RPBE predicts that MgAl2O4 spinel (space group Fd-3m) (remark: of the electrons alone, at long wavelengths) has a refraction index of 1.76 and a birefringence of 0.000. Measurements on it find a refractive index of 1.723 (spinel, at 589 nm). r²SCAN+D3 gives AlAs (remark: of the electrons alone, at long wavelengths) a refraction index of 2.86 and a birefringence of 0.000. When it is measured, the refractive index is 3.18 (at the band-gap energy).